DFT results

crystal & space group & method & density of states N(E) averaged over approximately EF ± 0.2 eV [states/eV per atom] & average band velocity magnitude at EF [10⁵ m/s] \\
\hline
Y2ScZn & P4mm, #99 & WC & 1.273 & 2.099 \\